Q: What does HSE06 on r2SCAN geometries give for an O atom (bonded to 2 In and 1 Zn; 3.10 Å from the defect) at an O vacancy holding two H (charge +2; as one H on metal and a hydroxyl; the missing O was bonded to 2 In and 1 Ga; nearest metals Ga at 1.7 Å, In at 2.0 Å, In at 2.4 Å, Ga at 3.3 Å and Zn at 3.8 Å) in low-density amorphous structure of InGaZnO₄ at 4.75 grams per cubic centimetre (remark: such values missed their lab check; a learned potential made the glass)?
A: The ¹⁷O quadrupole coupling C_Q (eQV_zz/h) is 5.56 MHz.